Computed values

otherwise H-covered Si(001)-2×1, reaction Ga(CH3)3(g) → Ga(CH3)2* + CH3* (dissociative adsorption; Ga(CH3)2 goes to the Ge atom and CH3 to the Si atom) at the two atoms of one dimer (bare Si and bare Ge), 2.36 nm² cell by RPBE//r2SCAN+rVV10 (remark: not checked against measurements) => ΔE_ads before reaction (negative if bound) 0.22 eV, reaction energy relative to the separated reactants -1.80 eV